Calculated properties

Crystal, System, Method, Remark, Result
single N-for-O substitution in an amorphous InGaZnO4 model obtained by cooling at 3 K ps⁻¹, "O position, pre-defect bond distances (Å): 1.85 (Ga), 1.96 (Zn), 2.16 (In), 2.38 (In)", HSE, "a learned potential made the glass; not checked against measurements, and a related check on crystals missed; a single hole may be bound too weakly; one site in one model", effective correlation energy U -0.87 eV
Si_C near the interface of SiO2 with the polar (0001) and (000-1) faces of 4H-SiC, "3.0 Å into 4H-SiC from interface 2 (C face, (000-1), 4H-SiC/SiO2), site bonded to 4 Si", r²SCAN, one site in one model; includes a wider rearrangement of the stack; the same calculation in HSE06 missed its lab check, effective correlation energy U (charge +1) 0.69 eV